DFT results

formula	symmetry	case	functional	remark	formation energy [eV]
GaAlPAs	P3m1, no. 156	neutral P on the As site (PAs), relative to the pure elements, supercell of 36 atoms	r2SCAN	-	-0.24
Zn6SSe4Te	P3m1	neutral F interstitial, 36-atom cell, from the pure elements	PBE+D3(BJ)	doubtful: it includes the strain energy of another functional's geometry	-2.16
Ag<sub>4</sub>In	P-6m2, no. 187	neutral Ag vacancy (VAg) (site 5 of 5), 40-site supercell, μ_In at the In-rich limit	r2SCAN	doubtful: it includes the strain energy of another functional's geometry	0.80
PbSnO<sub>2</sub>	Pmm2, no. 25	neutral Pb vacancy (VPb) (site 1 of 2), relative to the pure elements, supercell of 24 atoms	r2SCAN+rVV10	doubtful: it includes the strain energy of another functional's geometry	2.93
LaAl<sub>2</sub>Ge<sub>2</sub>	P-3m1, no. 164	neutral La vacancy (VLa), biaxially strained by -1.5% in the (0001) plane, supercell of 45 atoms, pure-element chemical potentials	r2SCAN	-	2.68
NbS<sub>2</sub>	-	neutral S vacancy (VS) in a sheet, 36-site supercell, μ_S at the S-rich limit	PET-OMat-S (machine-learned potential)	-	2.06
BN	P-6m2, no. 187	neutral N vacancy (VN) (site 2 of 2), 36-site supercell, μ_N at the N-rich limit	SevenNet-l3i5 (machine-learned potential)	doubtful: it includes the strain energy of another functional's geometry	6.75
Pb<sub>2</sub>SSe	P4/nmm, no. 129	neutral Se on the Pb site (SePb) (next to 1 S and 5 Se), relative to the pure elements, supercell of 32 atoms	rev-vdW-DF2	-	2.24
Ti<sub>2</sub>ZrSSe<sub>5</sub>	P3m1, no. 156	neutral native Se interstitial (Se<sub>i</sub>), relative to the pure elements, supercell of 36 atoms	PET-OMat-S (machine-learned potential)	doubtful: it includes the strain energy of another functional's geometry	2.40
In<sub>2</sub>GaAlO<sub>6</sub>	P-6m2, no. 187	neutral O vacancy (VO) (next to 1 Al), relative to the pure elements, supercell of 30 atoms	MACE-MPA-0 (machine-learned potential)	-	5.03
rock-salt HfN	Fm-3m, no. 225	neutral native N interstitial (N<sub>i</sub>), 32-site supercell, μ_Hf at the Hf-rich limit	PET-OMat-S (machine-learned potential)	-	6.46
In<sub>3</sub>Al<sub>3</sub>As<sub>2</sub>Sb<sub>4</sub>	P3m1, no. 156	neutral As on the Sb site (AsSb) (site 2 of 4), relative to the pure elements, supercell of 48 atoms	LAK	doubtful: it includes the strain energy of another functional's geometry	-0.62
ilmenite-type MnNiO<sub>3</sub>	R-3, no. 148	neutral Mn vacancy (VMn), relative to the pure elements, supercell of 40 atoms	PBE	-	5.91
WSiC2	R3m	neutral C-on-W antisite, 28-atom cell, from the pure elements	revPBE	doubtful: it includes the strain energy of another functional's geometry	1.82
RbLaAu<sub>4</sub>O<sub>8</sub>	I-4, no. 82	neutral native Au interstitial (Au<sub>i</sub>), relative to the pure elements, supercell of 28 atoms	PBEsol	-	4.28
LiRuZn<sub>2</sub>	Fm-3m, no. 225	neutral Zn vacancy (VZn), relative to the pure elements, supercell of 32 atoms	r2SCAN+SOC	-	2.17
HfZrCN	P3m1, no. 156	neutral Hf vacancy (VHf), relative to the pure elements, supercell of 36 atoms	MACE-MPA-0 (machine-learned potential)	-	5.81
Cd6S5Se	P3m1	neutral S vacancy (site 1 of 5), 36-atom cell, from the pure elements	PBE	doubtful: it includes the strain energy of another functional's geometry	2.04
Zn<sub>2</sub>SSe	P-4m2, no. 115	neutral Cu in an interstitial position (Cu<sub>i</sub>), relative to the pure elements, supercell of 32 atoms	revPBE	doubtful: it includes the strain energy of another functional's geometry	3.20
hcp Re	P63/mmc	neutral Re interstitial, 36-atom cell, from the pure elements	SCAN	doubtful: it includes the strain energy of another functional's geometry	7.65
GaAl<sub>3</sub>O<sub>6</sub>	Cm, no. 8	neutral O vacancy (VO) (site 2 of 6), relative to the pure elements, supercell of 30 atoms	PBE	-	5.30
GaAlPSb	Cm, no. 8	neutral Sb vacancy (VSb), biaxially strained by -1.5% in the (10-10) plane (ordered-cell indices), supercell of 36 atoms, chemical potentials of the pure elements	PBEsol	-	1.88
Hf<sub>3</sub>Si<sub>3</sub>P<sub>8</sub>	C2, no. 5	neutral Hf on the Si site (HfSi) (6-fold site), relative to the pure elements, supercell of 28 atoms	PET-OMat-S (machine-learned potential)	-	-2.08
ReSTe	I-4m2, no. 119	neutral H in an interstitial position (H<sub>i</sub>), relative to the pure elements, supercell of 24 atoms	PBE	-	1.43
GaAlN<sub>2</sub>	P3m1, no. 156	neutral N vacancy (VN) (next to 1 Al and 3 Ga), relative to the pure elements, supercell of 36 atoms	PBEsol	-	4.34
Ag<sub>2</sub>AlGaS<sub>4</sub>	I-4, no. 82	neutral Ga vacancy (VGa), relative to the pure elements, supercell of 32 atoms	r2SCAN+D4	doubtful: it includes the strain energy of another functional's geometry	5.11
W2V2S5Te3	Cm	neutral S vacancy (site 2 of 5), 24-atom cell, from the pure elements	r2SCAN	doubtful: it includes the strain energy of another functional's geometry	3.08
PtCu<sub>4</sub>	Immm, no. 71	neutral Pt on the Cu site (PtCu) (next to 8 Cu and 4 Pt), 35-site supercell, μ_Cu at the Cu-rich limit	r2SCAN	doubtful: it includes the strain energy of another functional's geometry	0.42
Hf<sub>5</sub>Ga<sub>3</sub>	P6<sub>3</sub>/mcm, no. 193	neutral Ga vacancy (VGa), 32-site supercell, μ_Ga at the Ga-rich limit	PBEsol	doubtful: it includes the strain energy of another functional's geometry	3.87
Al<sub>2</sub>AsSb	R3m, no. 160	neutral Al vacancy (VAl) (next to 1 As and 3 Sb), relative to the pure elements, supercell of 28 atoms	PBEsol	-	2.25
GdPtBi	F-43m, no. 216	neutral O in an interstitial position (O<sub>i</sub>), relative to the pure elements, supercell of 24 atoms	SevenNet-0 (machine-learned potential)	-	-1.83
wolframite InTaO<sub>4</sub>	P2/c, no. 13	neutral In on the Ta site (InTa), relative to the pure elements, supercell of 24 atoms	MACE-MPA-0+D3(BJ) (machine-learned potential)	-	8.39